1. indium(III) phosphide, vacancy–Y defect pair (Va_In–Y_In), at the global minimum of its migration energy profile: DFT (PBEsol) (remark: a rival form or path lies close; the same calculation in r2SCAN missed its lab check) lowest principal value of the elastic dipole (positive if it expands the crystal) (charge -3, Fermi level at the valence band top) -8.8 eV, middle principal value of the elastic dipole (positive if it expands the crystal) (charge -3, Fermi level at the valence band top) -7.4 eV, highest principal value of the elastic dipole (positive if it expands the crystal) (charge -3, Fermi level at the valence band top) -7.2 eV
2. Ru(10-10) surface carrying 4.4 adsorbed bromine atoms per nm², with no termination before adsorption, reaction HBr(g) → Br(surface) + 1/2 H2(g), 0.92 nm^2 surface supercell: rev-vdW-DF2//r2SCAN+rVV10 (remark: r2SCAN+rVV10 missed its lab check; r2SCAN+rVV10's magnetism here may be an artefact) mean reaction energy (from zero up to this coverage) -2.10 eV
3. aqueous-phase oxidation of GeH(SiH3)(OH)-SiH3 (a cluster representing SiGe) at the Ge-Si bond by the ClO⁻ ion, 3 additional explicit water molecules, 1 M etchant, stepwise oxidation: LC-ωPBE-D3(BJ)/SMD//B3LYP-D4 (remark: this method missed its lab check; only the oxidant's O transfer was searched, and its Cl transfer may be much faster; ωB97M-V's barriers for Ge and SiGe are far above those from measured etch rates) Gibbs energy barrier at 25 °C (largest rise from the reactants or any minimum reached first) 66.3 kJ/mol, log10 of the Eyring rate per bond in s⁻¹ (25 °C, 1 mol/L of etchant) 1.2
4. rhombohedral perovskite lanthanum aluminum oxide, O-site N, M_tot = 2 μ_B at q = +1, M_tot = 1 μ_B at q = 0: HISS + one-dimensional multiphonon theory with HSE06 coupling (remark: one charge is never the lowest (negative U); the spin is unsure; such values missed their lab check badly, and real capture can be far faster) direct multiphonon capture cross-section at 300 K (hole capture at charge 0) 3.2e-17 cm²
5. substitutional Al on an Zr site near the amorphous ZrO2/amorphous Al2O3 interface, z = 4.7 Å into a-ZrO2 (z = 0 at interface 1), bonding neighbors: 6 O: HSE06 hybrid DFT (remark: one site in one model) net spin moment (charge state 0) 1 μB, length of the Al atom's shortest bond, to O (charge state 0) 1.834 Å, intrinsic atomic orbital (IAO) charge of the Al atom (charge state 0) 1.20 e, largest Hirshfeld spin of one atom, on O (charge state 0) 0.61 μB
6. gas-phase abstraction Rh(EtCp)(cod) + CH3 → Rh(cyclo[CH2CH2CHCHCH2CHCHCH])(EtCp) + CH4, cod: 1,5-cyclooctadiene: r2SCAN-D4//ωB97X-D3(BJ) (remark: the same calculation in ωB97M-V missed its lab check on transition metals' reaction enthalpies) reaction enthalpy at 298 K -68.7 kJ/mol
7. α-cristobalite SiO2 (101) with silanol number α_OH = 4.9 nm⁻² (single silanols), S atom (in a molecule with no bond to the surface; bonded to 2 C; accepting an H bond from O) of intact adsorbed Et2S, adsorbate coverage of 0.61 per nm²: r2SCAN on r2SCAN+rVV10 geometries Bader charge of S (ground state) -0.07 e, Bader charge of S (with the core hole, counting its charge) -0.03 e, adsorbate's gain of Bader electrons with the core hole (which overstates the charge transfer) 0.10
8. decomposition of adsorbed SiHCH2CHCH2 to adsorbed CH2CHCH2 and adsorbed SiH on Co/Si-terminated CoSi2(110): r2SCAN+rVV10//rev-vdW-DF2 (remark: not checked against measurements; the surface itself rearranges) reaction energy (each species adsorbed separately) -0.27 eV
9. galena (lead sulphide), Pb-site Ru, atoms exchanged with reservoirs of the pure elements: HSE06 hybrid DFT (remark: a hybrid suits this metal reservoir poorly; not checked against measurements) formation energy with Fermi level in mid gap 1.77 eV, most stable charge with Fermi level in mid gap 1 e, formation energy with Fermi level at valence band top (charge +1) 1.37 eV, formation energy with Fermi level at valence band top (charge 0) 1.86 eV
10. indium gallium oxide (amorphous, 1 In per 1 Ga), O atom (bonded to 2 In and 1 Ga at 1.85 to 2.09 Å), quenched sample no. 5, free of defects: r2SCAN meta-GGA (remark: such values missed their lab check; a learned potential made the glass) quadrupole coupling C_Q of ¹⁷O 5.89 MHz, field-gradient asymmetry η 0.41
11. gas-phase dissociative ionization e⁻ + Hf(SiH3)(NMe2)3 → Hf(NMe2)3 + SiH3⁺ + 2 e⁻: B2GP-PLYP-D3(BJ)//ωB97X-D3(BJ) (remark: not checked against measurements) thermochemical threshold energy at 0 K 11.20 eV
12. amorphous ZnSnO3, reaction Sn-O + H2O → Sn-OH + H-O of one molecule with one Sn-O bond, at one 2.29 Å bond picked for a low product, with the attacked Sn bonded to 6 O, and the leaving O to 2 Zn and 2 Sn at angles of 97°, 102° and 133° to the bond: rev-vdW-DF2 on r2SCAN+rVV10 geometries (remark: not checked against measurements; a learned potential made the glass; the search is unsure in glasses with a metal) energy of the molecule beside the bond before it reacts (relative to the free gas and the empty glass) -0.43 eV
13. GaAl3P4 in P-43m, Al-site Si, ordered alloy, chemical potentials referenced to the elemental phases: rev-vdW-DF2 with HSE06 band edges (remark: not checked against measurements) formation energy with Fermi level in mid gap 1.00 eV, most stable charge with Fermi level in mid gap 1 e
14. GaN(0001):F (3 F per 4 top Ga), ligand transfer F* + SiHCl(CH3)2 → Cl* + SiHF(CH3)2, which hands Cl to a top Ga atom (originally bonded to 3 N and 3 F), 1.40 nm^2 surface supercell: r2SCAN+rVV10 (remark: other bonds change too; the polar slab has an unscreened field) zero-point correction to the reaction energy (from the separated reactants to the separated products) 0.01 eV
15. MgZn3Se4 in P-43m, Zn-site Cd, atomically ordered alloy: DD-RSH-CAM distance from the Cd atom to its nearest neighbour, Se (charge 0) 2.60 Å, displacement of the Cd atom from the lattice site (charge 0) 0.00 Å
16. In3AlAs4 in P-43m, Al-site Nb, atomically ordered alloy: r2SCAN+rVV10 with HSE06 band edges lowest stable charge 0.00 e